Calculated properties

Calculations on Fe2PdCo (space group P3m1) with DFT (PBEsol) yield a mass density of 9.492 g/cm3, a mean nearest-neighbour (NN) spacing of 2.494 Å, a lattice constant a of 2.602 Å, a lattice constant c of 8.269 Å and a mean distance between the cobalt site and the 12 closest atoms of 2.563 Å.